Simulation summary

formula  space group  system  theory  remark  energy of formation [eV]
Zr2Co2Al  P4/mbm  O_i^0 center, vs. pure elements, 30 atoms/cell  LDA  doubtful: it includes the strain energy of another functional's geometry  -3.8